First-principles data

compound; symmetry; case; method; remark; result
Zn₂SnS₄; I-4, #82; in the unit cell of Zn₂SnSe₄; HSE06; -; calculated energy band gap 2.29 eV
Ni2SnSb; R-3m; -; LDA; -; formation enthalpy 0.00 eV atom⁻¹
Zr₃S₃SeTe₂; P31m, #157; -; rVV10; without LO-TO splitting; highest Γ-point phonon frequency 284 cm^-1
L12 PtCo₃; -; -; WC; -; formation enthalpy -0.03 eV atom⁻¹
eta-AuSn₄; Ccce, #68; uniaxial strain ∥ [001]: -1.6%; PBEsol; -; "mean density of states in a window of roughly ±0.2 eV centred on E_F 0.440 states/eV per atom; strain energy 1.329 meV/atom; σ_uniaxial (tensile > 0) -1.008 GPa"
CoPd₂Al₃; P-3m1, #164; -; LAK; -; atomic volume 13.8 Å3/atom
FrAgCu₂Se₂; C2/m, #12; ε_biax = +1% in the (010) plane; PBEsol; -; ε_s 7.5
K6O2S; P-31m; -; PBEsol; -; "lattice parameter a 6.871 Å; length of lattice vector c 6.595 Å; D_calc 1.839 g/cm^3; mean nearest-neighbour (NN) spacing 2.651 Å; average distance between K and its 2 nearest neighbours 2.585 Å"